Calculated properties

r2SCAN+U predicts that NdNiO3 in Pnma has a CIE L* of 46, a colour parameter a* of 10, a b* of 7 and a CIE 1976 a,b chroma of 12.

r²SCAN predicts that Pt2ZrIn in #59 has a CIE L* of 76, a colour parameter a* of 1, a b* of 2 and a CIE 1976 a,b chroma of 2.

r²SCAN gives LaScAl4 in #166 a CIE L* of 82, a colour parameter a* of 1, a b* of 4 and a CIE 1976 a,b chroma of 4.

r²SCAN predicts that Ti2AuZn in #47 has a CIE L* of 76, a colour parameter a* of 0.00, a b* of -2 and a CIE 1976 a,b chroma of 2.

r²SCAN gives CaAg8Al4 in #139 a CIE L* of 85, a colour parameter a* of 2, a b* of 1 and a CIE 1976 a,b chroma of 3.

r²SCAN gives Y3Mg2In4 in #12 a CIE L* of 76, a colour parameter a* of 0.00, a b* of 2 and a CIE 1976 a,b chroma of 2.

r²SCAN predicts that Ta2WB2 in #127 has a CIE L* of 77, a colour parameter a* of 3, a b* of 3 and a CIE 1976 a,b chroma of 5.

r²SCAN gives LaPdSn in Pnma a CIE L* of 74, a colour parameter a* of -4, a b* of 3 and a CIE 1976 a,b chroma of 5.

r²SCAN gives Ru2MnGa in #123 a CIE L* of 80, a colour parameter a* of 0.00, a b* of 2 and a CIE 1976 a,b chroma of 2.

r²SCAN predicts that CrNi2Ir in #123 has a CIE L* of 86, a colour parameter a* of 1, a b* of -1 and a CIE 1976 a,b chroma of 1.

r²SCAN gives TiZnAl in #187 a CIE L* of 71, a colour parameter a* of 4, a b* of 3 and a CIE 1976 a,b chroma of 5.

r2SCAN+rVV10 predicts that Sr4GaP4 in #137 has a CIE L* of 57, a colour parameter a* of -1, a b* of -3 and a CIE 1976 a,b chroma of 3.

r²SCAN predicts that Zr3Rh2PdZn2Al in #38 has a CIE L* of 80, a colour parameter a* of -3, a b* of 4 and a CIE 1976 a,b chroma of 5.

r²SCAN gives Ba2Pt3InGa4 in P-4m2 a CIE L* of 81, a colour parameter a* of -6, a b* of 10 and a CIE 1976 a,b chroma of 11.

r²SCAN gives Sr2Zn3Al4Ge in P-4m2 a CIE L* of 79, a colour parameter a* of 3, a b* of -1 and a CIE 1976 a,b chroma of 3.

r²SCAN gives Zr6CON in #102 a CIE L* of 71, a colour parameter a* of 1, a b* of 1 and a CIE 1976 a,b chroma of 1.